Compound & Symmetry & Theory & Remark & Result \\
\hline
InK$_5$O$_2$S & P4/mmm & SevenNet-l3i5 (machine-learned potential) & - & shear modulus (Hill average) 14.76 GPa; Young's modulus (Hill average) 37.73 GPa; elastic constant C11 47.16 GPa; elastic constant C12 9.47 GPa; elastic constant C13 18.49 GPa; elastic constant C33 80.41 GPa \\
B$_2$FeO$_6$Tl & R$\bar{3}$ & PET-OMat-S (machine-learned potential) & not the ground state & shear modulus (Hill average) 60.97 GPa; Young's modulus (Hill average) 159.2 GPa; elastic constant C11 274.8 GPa; elastic constant C12 113.4 GPa; elastic constant C13 86.33 GPa; elastic constant C33 160.7 GPa \\
Bi$_3$InO$_{12}$Sb$_4$ & P1 & SevenNet-l3i5 (machine-learned potential) & doubtful: it relaxed to a cell whose proportions differ from the given one's by over 8% & shear modulus (Hill average) 13.66 GPa; Young's modulus (Hill average) 31.75 GPa; highest zone-centre vibration of the computed cell 668.0 cm⁻¹; energy of mixing from BiSbO3 and InSbO3 in the Pna21 structure 12.97 meV/atom; Poisson's ratio (Hill average) 0.162; longitudinal speed of sound in a polycrystal 2.385 km/s \\
TaPd6Al & P4/mmm & MACE-MPA-0 (machine-learned potential) & - & shear modulus (Hill average) 87.57 GPa; Young's modulus (Hill average) 228.5 GPa; elastic constant C11 287.2 GPa; elastic constant C12 155.1 GPa; elastic constant C13 149.4 GPa; elastic constant C33 271.6 GPa \\